Simulation summary

Calculations on the Na-Na pair (Na_Zn–Na_Zn) in ZnO (charge -1, spin 1/2, about Cs symmetry, nucleus: Zn with 4 O at 1.92 to 1.99 Å, 3.08 Å from the atom with the most spin) with r2SCAN on HSE06 geometries (remark: the isotropic part lacks core polarization) yield a ⁶⁷Zn Fermi contact parameter a of -3.82 MHz and a ⁶⁷Zn dipolar hyperfine coupling T (A∥ = a_iso + 2T) of -0.17 MHz.
With r2SCAN, we obtain for AlN(1 0 0) in #216 (Al atom 1.66 Å beneath the outermost atom of a slab with a stepped cut, thickness 19.7 Å, in-plane cell 6.18 Å × 6.18 Å) (remark: may depend on the slab's thickness) a q_Bader of 2.41 e and a shortest aluminum-nitrogen distance of 1.802 Å.
Calculations on a substitutional Ta impurity at the C site in 4H-SiC (4H, C(k) site, q = +2, 1 unpaired e⁻, off-center Ta, no phonon-carrier scattering, n_def = 1×10²⁰ cm⁻³) with HSE06 (partly with r2SCAN force constants) + T-matrix and Boltzmann transport (remark: the same calculation in r2SCAN missed its lab check on dopants that give free carriers; the defect's scattering is probably a little low; leaves out scattering by the defect's spin or reorientation; from a small supercell, whose images affect the defect strongly) yield an average phonon-defect scattering rate at 2 THz due to force-constant changes only of 0.43 ns⁻¹, an average phonon-defect scattering rate at 3 THz due to force-constant changes only of 2.4 ns⁻¹, an average phonon-defect scattering rate at 4 THz due to force-constant changes only of 9.6 ns⁻¹, an average phonon-defect scattering rate at 6 THz due to force-constant changes only of 160 ns⁻¹, an average phonon-defect scattering rate at 8 THz due to force-constant changes only of 190 ns⁻¹ and an average phonon-defect scattering rate at 12 THz due to force-constant changes only of 220 ns⁻¹.
Calculations on single K atom on unsupported 1H-phase MoSe₂ monolayer with a pore left by removing one Mo and its full shell of six Se (relaxed adsorption geometry) with r2SCAN+rVV10 (remark: this method missed its lab check) yield a distance of the atom from the monolayer mid-plane of 2.47 Å.
With r2SCAN, we obtain for V_As + F near the Al₂O₃/In₀.₅Ga₀.₅As(001) interface with cation termination (interface 1 (cation-terminated upper (001) face of In₀.₅Ga₀.₅As under Al₂O₃), 2.0 Å into In₀.₅Ga₀.₅As) (remark: one site in one model; shallow levels aren't counted) a charge state with the lowest formation energy at every Fermi level in the In₀.₅Ga₀.₅As gap of 0.00 e.
With r2SCAN+rVV10//rev-vdW-DF2, we obtain for the elementary step AlH₃(N(CH₃)₃)(ads) → AlH₂(N(CH₃)₃)(ads) + H(ads) on Ru(0001) bearing a F precoverage of 11.8 nm⁻² (cell cross-section 1.02 nm^2) (remark: the same calculation in rev-vdW-DF2 missed its lab check on clean surfaces' barriers; the saddle has no imaginary mode on a rigid slab; any barrier to entering the layer is left out; the saddle is mainly another motion than the bond's breaking) a transition-state energy referenced to the vapor-phase reactant of -4.27 eV.
With optB88-vdW//rev-vdW-DF2, we obtain for dmap(ads) + CH₃CH₂OH(ads) → Hdmap(ads) + CH₃CH₂O(ads) on Ni(111) (Hdmap: 1-dimethylamino-2-propanol, dmap: 1-dimethylamino-2-propoxide) (remark: not checked against measurements) a Δ_rE for separately adsorbed species of 0.21 eV.
Calculations on P-3m1 HfS₂ doped with 3.1×10^20 cm^-3 V on Hf sites (2.08% substitution) (layered bulk crystal, periodic neutral dopants, pristine r2SCAN+rVV10 cell, no SOC) with LAK on r2SCAN+rVV10 geometries (remark: not checked against measurements) yield a computed ε̄_d(maj) − E_V of the in-gap V d level, majority spin of 0.70 eV, a computed bottom edge of the V d level (majority spin) in the gap relative to the VBM of 0.68 eV, a computed maximum energy of the majority-spin V d-derived gap states above the VBM of 0.72 eV, an electron filling of the spin-majority V d-derived gap level of 0.0 % and a V character of the majority spin in-gap V d level of 80 %.
With PBE0-D3(BJ)//ωB97X-D3(BJ), we obtain for the gas-phase dissociative ionization e⁻ + Mo(NMe2)3 → Mo(NMe2)2 + NMe2⁺ (rearranged) + 2 e⁻ (remark: not checked against measurements) an E_th (thermochemical, 0 K) of 8.96 eV.
Calculations on (Mg, Nb) co-doped monoclinic HfO₂ (P21/c) with 6.25% Mg and 12.5% Nb on the cation sites (stress-free, Hf₂₆Nb₄Mg₂O₆₄ SQS supercell, one configuration) with HSE06 (remark: not checked against measurements) yield a smallest pseudocubic lattice constant of 5.097 Å, a b_pc (a_pc ≤ b_pc ≤ c_pc) of 5.151 Å and a longest edge of the pseudocubic cell of 5.280 Å.
Calculations on the gas-phase proton-transfer reaction HfI₄ + CH₃SH → Hf(CH₃S)I₃ + HI with ωB97M-V//ωB97X-D3(BJ) (remark: this method missed its lab check on activation energies) yield an enthalpic barrier at 298 K from infinitely separated reactants along the singlet reaction path of 64.1 kJ mol⁻¹.
Calculations on an O atom (bonded to 4 Zn; 3.00 Å from the defect) at interstitial H (charge +1; as a hydroxyl; nearest metals Zn at 2.2 Å, Ga at 2.5 Å, Zn at 2.5 Å, Zn at 2.9 Å and Ga at 3.0 Å) in amorphous oxide of Ga and Zn in the atomic ratio 1:2 with LAK on r2SCAN geometries (remark: such values missed their lab check; a learned potential made the glass) yield an oxygen-17 quadrupolar coupling C_Q of -1.96 MHz.